Crystal  Symmetry  Case  Functional  Lowest optical phonon at the zone centre (negative if imaginary) [cm⁻¹]
rutile tin(IV) oxide  -  +2.4% biaxial strain in the (001) plane  PET-OMat-S+D3(BJ) (machine-learned potential)  132.9
In2SrAs2  P6_3/mmc  -3.6% uniaxial strain along [11-20]  r²SCAN  32.40
NbTa2P3  P-62c  -  GGA-PBEsol  -68.85
ZnPbSe2  -  2D sheet  GGA-PBE  15.66
GeSi3  C2/m  -  GFN1-xTB (tight binding)  78.05
NbWSe4  P-6m2  -3.6% biaxial strain in the (0001) plane  PBE+D3(BJ)  28.63
t-tellurium  -  -1.5% biaxial strain in the (11-20) plane  LDA  78.16
TiWC  P3m1  -  SevenNet-0 (machine-learned potential)  188.0
Ni3Ta  Fm-3m  -  GGA-PBEsol  153.1
MgSnO2  P4mm  -  LDA  202.3
MnLiSrAs2  I-4m2  -  PET-OMat-S (machine-learned potential)  94.55
wurtzite indium monophosphide  -  +1.5% uniaxial strain along [0001]  revPBE  55.80
HfWCAl  R3m  -  MACE-MPA-0 (machine-learned potential)  110.6
Al2Ni  P-3m1  -  GGA-PBEsol  170.3
rhombohedral AgBiSe2  R-3m  +3.6% uniaxial strain along [11-20]  MACE-MPA-0 (machine-learned potential)  38.94
ZrTiS4  P3m1  -1.5% uniaxial strain along [11-20]  PET-MAD-S 1.6+D3(BJ) (machine-learned potential)  22.53